First-principles data

Calculations on a neutral vacancy on the Y sublattice in AlB2-type yttrium diboride (supercell of 24 atoms) with r²SCAN yield an average outward displacement of the defect's nearest neighbors of 0.001 angstrom and a max. displacement of host atoms of 0.039 angstrom.
Calculations on gallium phosphate (space group I-4) with PW91 (remark: doubtful: it includes the strain energy of another functional's geometry) yield a heat of formation of -2.0 eV/atom. Experiment gives GaPO4 (trigonal, P3121) a formation enthalpy of -1413 kJ/mol, or -2.441 eV/atom.